[r2SCAN meta-GGA] Fe5Pt4 in I4/mmm: elastic modulus c11 = 297 GPa, elastic modulus c12 = 128 GPa, elastic modulus c13 = 189 GPa, elastic modulus c33 = 264 GPa, elastic modulus c44 = 82.9 GPa, elastic modulus c66 = 58.7 GPa
[r2SCAN meta-GGA] Re3N in P-6m2: elastic modulus c11 = 694 GPa, elastic modulus c12 = 222 GPa, elastic modulus c13 = 284 GPa, elastic modulus c33 = 803 GPa, elastic modulus c44 = 204 GPa
[r2SCAN meta-GGA] LaFeGeSi in P21/m: elastic modulus c44 = 61.9 GPa, elastic modulus c55 = 54.7 GPa, elastic modulus c66 = 61.1 GPa, elastic modulus c15 = -11.7 GPa, elastic modulus c25 = 17.4 GPa, elastic modulus c35 = -16.6 GPa
[r2SCAN meta-GGA] CoNiSi4Y2 in Amm2: elastic modulus c11 = 231 GPa, elastic modulus c12 = 68.9 GPa, elastic modulus c13 = 113 GPa, elastic modulus c22 = 200 GPa, elastic modulus c23 = 90.6 GPa, elastic modulus c33 = 218 GPa
[r2SCAN meta-GGA] Hf2Pt3Rh3 in Pmmm: elastic modulus c44 = 157 GPa, elastic modulus c55 = 157 GPa, elastic modulus c66 = 156 GPa
[r2SCAN meta-GGA] CuIn2La6 in P-62m: elastic modulus c11 = 59.7 GPa, elastic modulus c12 = 26.8 GPa, elastic modulus c13 = 26.5 GPa, elastic modulus c33 = 45.5 GPa, elastic modulus c44 = 20.8 GPa
[r2SCAN meta-GGA] CaLa4Au5 in P4/mmm: elastic modulus c11 = 92.8 GPa, elastic modulus c12 = 49.4 GPa, elastic modulus c13 = 50.4 GPa, elastic modulus c33 = 97.4 GPa, elastic modulus c44 = 20.0 GPa, elastic modulus c66 = 23.2 GPa
[r²SCAN+rVV10] C4H7Al3FN2O12P3 in P-1: elastic modulus c11 = 77.4 GPa, elastic modulus c12 = 33.2 GPa, elastic modulus c13 = 14.4 GPa, elastic modulus c22 = 76.2 GPa, elastic modulus c23 = 20.2 GPa, elastic modulus c33 = 58.8 GPa
[r2SCAN meta-GGA] Ir2Ni2Ti3 in C2/m: elastic modulus c46 = -13.8 GPa
[r2SCAN meta-GGA] InNOZn in Pmc2_1: elastic modulus c11 = 235 GPa, elastic modulus c12 = 121 GPa, elastic modulus c13 = 103 GPa, elastic modulus c22 = 190 GPa, elastic modulus c23 = 91.4 GPa, elastic modulus c33 = 187 GPa
[r2SCAN meta-GGA] Cu3HoO8Pb2Sr2 in P2_1/c: elastic modulus c44 = 53.1 GPa, elastic modulus c55 = 27.1 GPa, elastic modulus c66 = 30.1 GPa, elastic modulus c15 = -11.8 GPa, elastic modulus c25 = -3.9 GPa, elastic modulus c35 = -5.2 GPa
[r2SCAN meta-GGA] orthorhombic BeN2Si: elastic modulus c44 = 168 GPa, elastic modulus c55 = 160 GPa, elastic modulus c66 = 196 GPa